We ran r2SCAN+SOC on neutral Cu in an interstitial position in Cd2Hg2STe3 [Pmm2] (32-atom cell, from the pure elements) (remark: doubtful: it includes the strain energy of another functional's geometry) and found that its formation enthalpy is 1.51 eV.

When a neutral As antisite on the Se site in a sheet of AsClSe (36-atom cell, from the pure elements) is calculated with DFT-HSE06 (remark: doubtful: it includes the strain energy of another functional's geometry), the formation enthalpy is 1.20 eV.

When a neutral Ba vacancy in BaCu [R-3m] (28-atom cell, Ba-rich) is calculated with WC (remark: doubtful: it includes the strain energy of another functional's geometry), the formation enthalpy is 2.69 eV.

When a neutral Ru vacancy in C2MnRuY [I-4m2] (25-atom cell, from the pure elements) is calculated with DFT-PBEsol, the formation enthalpy is 1.64 eV.

We ran PET-MAD-S 1.6 (machine-learned potential) on a neutral Rh antisite on the Ir site in Ir2NbRh [P4/mmm] (32-atom cell, from the pure elements) and found that its formation enthalpy is 0.11 eV.

We ran SevenNet-l3i5 (machine-learned potential) on a neutral Mg vacancy in MgCuO2 [Cmme] (32-atom cell, from the pure elements) and found that its formation enthalpy is 5.29 eV.

When a neutral Li vacancy in antifluorite Li2S [Fm-3m] (48-atom cell, S-rich) is calculated with rSCAN (remark: doubtful: it includes the strain energy of another functional's geometry), the formation enthalpy is 1.41 eV.

When a neutral Ba vacancy in AuBa2InO4 [P4/mmm] (32-atom cell, from the pure elements) is calculated with DFT-r2SCAN, the formation enthalpy is 7.57 eV.

When a neutral Cu vacancy in CuMg3Y2 [R-3m] (24-atom cell, from the pure elements) is calculated with r2SCAN+D3(BJ)+SOC, the formation enthalpy is 1.21 eV.

When a neutral Te vacancy (site 2 of 2) in Ge3SSeTe [P1] (36-atom cell, from the pure elements) is calculated with PET-MAD-S 1.6 (machine-learned potential), the formation enthalpy is 1.36 eV.

When a neutral K vacancy in Br4KPdRb [Pmmm] (28-atom cell, from the pure elements) is calculated with MACE-MPA-0 (machine-learned potential), the formation enthalpy is 3.57 eV.

When a neutral vanadium antisite on the Au site (site 2 of 5) in Au12Pd3V [P4/mmm] (32-atom cell, from the pure elements) is calculated with DFT-r2SCAN, the formation enthalpy is -0.47 eV.